Within PBEsol on r2SCAN geometries, substitutional V on the Ti site in amorphous Ti₃₅Al₁₅N₅₀ (mean across local environments, one per site) (remark: not checked against measurements; a learned potential made the glass; only 2 sites gave a value; sites were chosen for an easy hop of the host's atom) is found to have a binding energy to a neighbouring Ti vacancy (positive if they attract) of -0.20 eV and an activation energy of the vacancy hop relative to Ti's own (barrier difference less binding) of 0.56 eV.
Y on Ti's site in amorphous Ti47N33O20 (mean over sites) was studied in PBEsol on r2SCAN geometries (remark: not checked against measurements; a learned potential made the glass; sites were chosen for an easy hop of the host's atom), where its binding energy to a neighbouring Ti vacancy (positive if they attract) equals 0.34 eV, its barrier to hop into a neighbouring Ti vacancy equals 0.49 eV and its activation energy of the vacancy hop relative to Ti's own (barrier difference less binding) equals -0.89 eV.